First-principles data

orthorhombic gallium aluminum phosphide GaAl₄P₅ [Cmc2₁] by evGW0 -> calculated band gap E_g 2.91 eV
orthorhombic magnesium antimonide MgSb [Pbca] by HSE -> calculated band gap E_g 1.32 eV